DFT results

DFT (r2SCAN) gives SrCa<sub>2</sub>Au (space group P4mm, #99) a N(E) within ~0.2 eV of E<sub>F</sub> of 0.848 states/eV per atom, a Fermi velocity averaged over the Fermi surface of 3.892 10⁵ m/s, a directionally averaged bare plasma frequency of 3.761 eV, an intraband plasma frequency ω<sub>p</sub> (E ∥ ab) of 3.661 eV, a ħω_p,c of 3.954 eV and a ρ<sub>0λ</sub> averaged over transport directions of 19.06 10⁻¹⁶ Ω m².
rev-vdW-DF2 predicts that CaYCuAg (space group F-43m, #216) (cell parameters taken from CaYAuAg) has a N(E) within ~0.2 eV of E<sub>F</sub> of 0.750 states/eV per atom and a Fermi velocity averaged over the Fermi surface of 5.183 10⁵ m/s.
AM05 predicts that Nb4CuAl (space group I422) has a N(E) within ~0.2 eV of E<sub>F</sub> of 0.884 states/eV per atom.
hybrid DFT (HSE06) gives YNb2Ge2 (space group I4/mmm) a N(E) within ~0.2 eV of E<sub>F</sub> of 0.237 states/eV per atom.
WC gives RhNiMg<sub>2</sub> (space group P4/mmm, #123) a N(E) within ~0.2 eV of E<sub>F</sub> of 0.411 states/eV per atom and a Fermi velocity averaged over the Fermi surface of 5.065 10⁵ m/s.
SOGGA11 predicts that VWB<sub>2</sub> (space group Amm2, #38) (P = 10 GPa) has a N(E) within ~0.2 eV of E<sub>F</sub> of 0.456 states/eV per atom and a Fermi velocity averaged over the Fermi surface of 4.628 10⁵ m/s.
BEEF-vdW gives PdAu<sub>4</sub>Sn (space group C2/m, #12) (+0.75% (010) biaxial strain) a N(E) within ~0.2 eV of E<sub>F</sub> of 0.360 states/eV per atom.
HSE12 predicts that HfTaAg (space group P4/nmm) has a N(E) within ~0.2 eV of E<sub>F</sub> of 0.571 states/eV per atom.
LDA (VWN) gives TaW<sub>5</sub> (space group Cmmm, #65) a N(E) within ~0.2 eV of E<sub>F</sub> of 0.392 states/eV per atom.
DFT (PBEsol) gives ScCu<sub>4</sub>Cd (space group F-43m, #216) (+2.4% (110) biaxial strain) a N(E) within ~0.2 eV of E<sub>F</sub> of 0.509 states/eV per atom, an energy difference ΔE with respect to the unstrained lattice of 11.77 meV atom⁻¹ and an avg. in-plane stress (+ = tension) of 5.301 GPa.
rVV10 predicts that TaWS<sub>3</sub>Te (space group P3m1, #156) has a N(E) within ~0.2 eV of E<sub>F</sub> of 0.476 states/eV per atom, a Hill shear modulus of 30.04 GPa, a VRH-averaged elastic modulus E of 76.17 GPa, a c<sub>11</sub> of 178.9 GPa, a c<sub>12</sub> of 46.50 GPa and a c<sub>13</sub> of 13.06 GPa.
DFT (r2SCAN) predicts that TiPdCuIn (space group F-43m, #216) has a N(E) within ~0.2 eV of E<sub>F</sub> of 0.488 states/eV per atom and a Fermi velocity averaged over the Fermi surface of 3.570 10⁵ m/s.
LDA (VWN) gives NbWS<sub>3</sub>Se (space group P3m1, #156) a N(E) within ~0.2 eV of E<sub>F</sub> of 0.509 states/eV per atom.
hybrid DFT (HSE06) gives ZrV2C (space group Cmcm) (on the lattice of NbV2C) a N(E) within ~0.2 eV of E<sub>F</sub> of 0.473 states/eV per atom.
DFT (PBEsol) predicts that Mo<sub>2</sub>BGe (space group P6<sub>3</sub>/mmc, #194) has a N(E) within ~0.2 eV of E<sub>F</sub> of 0.473 states/eV per atom, a Hill shear modulus of 105.4 GPa, a VRH-averaged elastic modulus E of 273.5 GPa, a c<sub>11</sub> of 321.5 GPa, a c<sub>12</sub> of 133.3 GPa and a c<sub>13</sub> of 206.3 GPa.
DFT (r2SCAN) gives InGaAl2N3As (space group Pm) a N(E) within ~0.2 eV of E<sub>F</sub> of 0.084 states/eV per atom.